Computed values

hexagonal Bi2Cr3O8 (P6_3mc, no. 186)
functional: r²SCAN+U
resistivity–mean free path product along the worst axis: 663 ×10⁻¹⁶ Ω m²
transport spin polarization: 100 %